Calculated properties

formula  symmetry  case  method  remark  result
Ru(0001) surface with a monolayer of hydrogen adsorbed at fcc hollow sites  -  Si atom (in a molecule with no bond to the surface; bonded to N and 3 C) of intact adsorbed trimethyl(pyrrolidino)silane, 0.99 nm⁻² coverage  r2SCAN ΔSCF on r2SCAN+rVV10 geometries  not checked against measurements; the hole is probably overscreened in this small cell  core-level Si 2p3/2 binding-energy shift (relative to Si bonded to N and 3 C in gaseous SiMe3(NC4H8), after adding the adsorbate-free surface's work function) -0.59 eV; final-state (screening) part of the Si 2p3/2 shift (relative to Si bonded to N and 3 C in gaseous SiMe3(NC4H8), after adding the adsorbate-free surface's work function) -1.27 eV
[Fe(C$_2$H$_3$O$_2$)$_3$(H$_2$O)$_3$] (solvent: water)  -  octahedral, sextet, ligand bound by 3 carboxyl O; ligand, in any protonation state: acetate  ωB97M-V/SMD//B3LYP-D4 with no outer waters  -  intrinsic atomic orbital charge on Fe 1.93 e; mean intrinsic atomic orbital charge per acetate ligand -0.66 e; mean intrinsic atomic orbital charge per water ligand 0.02 e; intrinsic atomic orbital charge on the most positive H 0.431 e; spin population on Fe 4.35
otherwise saturated H/Si(001)-(2×1) surface  -  reaction GeH3SiH3(g) → GeH3* + SiH3* (dissociative adsorption) at the two atoms of one dimer (bare Si and bare Si), simulation cell of area 2.36 nm²  HSE06-D3(BJ)//r2SCAN+rVV10 with a ωB97M-V cluster correction  not checked against measurements  adsorption energy before reaction (negative if bound) -0.62 eV; reaction energy (from the separated reactants to the product) -2.80 eV
iridium  Fm$\bar{3}$m, No. 225  [001] step on the (110) surface, non-reconstructed (210) vicinal slab, 1 ML step height, 4.1 Å terrace width  GGA-PBEsol  rough, as it depends on the slab's thickness; such dipoles came out smaller than the few measured ones  step dipole moment per period (positive if it lowers the work function) -0.023 D
monoclinic (P21/c) HfO2 with Mg on 3.12% of the cation sites and Ta on 6.25% of the cation sites  -  stress-free, one quasi-random Hf29Ta2MgO64 cell  r2SCAN+rVV10  -  mean static permittivity (at fixed strain) 17.8; lowest principal static permittivity (at fixed strain) 14.5; middle principal static permittivity (at fixed strain) 18.6; highest principal static permittivity (at fixed strain) 20.3
P21/c monoclinic phase of ZrO$_2$ with La dopants on 12.5% of cation sites and Mo co-dopants on 6.25%  -  fully relaxed Zr$_{26}$La$_4$Mo$_2$O$_{64}$ supercell, one special quasi-random structure  r2SCAN+rVV10  the monoclinic phase is strongly distorted  monoclinic angle 96.5 degrees; volume per cation site 36.64 Å³
tetragonal polymorph of HfO$_2$ (P42/nmc) with 6.25% of its cation sites taken by Sc and 6.25% by V  -  fully relaxed Hf$_{28}$Sc$_2$V$_2$O$_{64}$ supercell, one special quasi-random structure  HSE06 on r2SCAN+rVV10 geometries  not checked against measurements; the tetragonal cell is distorted, and is tetragonal only on average  highest filled level relative to the polar Pca21 phase's (aligned at the anions) -0.12 eV; lowest empty level relative to the polar Pca21 phase's (aligned at the anions) 0.62 eV
elementary step AlH(CH$_3$)* → AlH* + CH$_3$* on RuAl(110) with mixed Al/Ru termination  -  -  harmonic transition-state theory on r2SCAN+rVV10//rev-vdW-DF2  the same calculation in rev-vdW-DF2 missed its lab check on barriers; the slab's lower magnetic state isn't used  log10 of the forward rate constant in s⁻¹ (200 °C) -4.2; log10 of the forward rate constant in s⁻¹ (300 °C) -1.5; log10 of the forward rate constant in s⁻¹ (400 °C) 0.5; log10 of the backward rate constant in s⁻¹ (300 °C, per site at unit coverages) 5.1
Si0.5Ge0.5(100)-(2×1), with one H on each dimer atom  -  reaction Si-H* + SiH2(NEt2)2 → Si-SiH2(NEt2)* + HNEt2 (ligand exchange on a hydrogen-ended surface), 1.22 nm² cell  HSE06-D3(BJ)//r2SCAN+rVV10  not checked against measurements; one random arrangement of the alloy  adsorption energy before reaction (negative if bound) -0.82 eV; reaction energy (from the separated reactants to the separated products) -0.18 eV
SiH3CH3 adsorbed on Si-terminated CoSi2(111) precovered with 2.7 Me-amd per nm²  -  1.49 nm² cell, Me-amd: N,N'-dimethylacetamidinate  rev-vdW-DF2  the layer rearranges into a lower form than its reference; the layer has a lower arrangement that the search missed  net Bader charge on the adsorbate -0.03 e; work function change on adsorption 0.16 eV; highest harmonic wavenumber of the adsorbate 3012 cm-1
amorphous multicomponent oxide with In, Ga and Zn cations in a mole ratio of 1:4:1  -  O atom (bonded to 1 In and 2 Ga; to 3 Ga without the defect; 3.27 Å from the defect) at an O vacancy holding one H (charge -1; as H on metal; the missing O was bonded to 3 Ga; nearest metals Ga at 1.5 Å, Ga at 2.1 Å, Ga at 2.4 Å, Ga at 3.7 Å and Ga at 3.8 Å)  LAK on r2SCAN geometries  such values missed their lab check; a learned potential made the glass; metals trap two of the electrons, and in HSE06 such forms are almost never as stable as charge +1  quadrupole coupling C_Q of ¹⁷O 5.18 MHz
reaction SiH4* → SiH3* + H* on Si-terminated tetragonal MoSi2(112) precovered with 3.6 (Cp) per nm²  -  A = 1.65 nm²  RPBE//rev-vdW-DF2  the barrier may be too high, as the path starts above the reactants' lowest state; the layer rearranges into a higher form than its reference, and a lower one may exist; the search may have missed a lower arrangement of the layer; the clean surface's cell may differ in width; it binds differently on the clean surface  energy of the transition state less that on the clean surface, both relative to the gas 0.90 eV
the gas-phase dissociation InCl2(hmds)⁻ → InCl2⁻ + hmds  -  hmds: bis(trimethylsilyl)amido  ωB97M-V//ωB97X-D3(BJ)  not checked against measurements  dissociation energy at 0 K 2.03 eV
low quartz SiO$_2$(10$\bar{1}$0) with 7.6 vicinal silanols per square nanometre  -  etch step (*O)3Si(OH) + HF(g) + NH3(g) → (*O)3SiF + H2O(g) + NH3(g) (HF replacing OH, with NH3 as the proton's relay), in-plane cell area of 1.31 nm²  r2SCAN+rVV10  -  length of the new Si-F bond in the product 1.58 Å
CHCHCHCHCHCHO* + O* → CHCHCCHCHCHO* + OH* on Rh(100)  -  -  harmonic transition-state theory on RPBE//rev-vdW-DF2  -  log10 of the forward rate constant in s⁻¹ (200 °C, per site at unit coverages) -2.2; log10 of the forward rate constant in s⁻¹ (300 °C, per site at unit coverages) 0.4; log10 of the forward rate constant in s⁻¹ (400 °C, per site at unit coverages) 2.3; log10 of the backward rate constant in s⁻¹ (300 °C, per site at unit coverages) -0.2
gaseous NbCl4(NHMe2)  -  name: tetrachloro(dimethylamine)niobium  ωB97M-V//ωB97X-D3(BJ)  not checked against measurements  adiabatic electron affinity 2.33 eV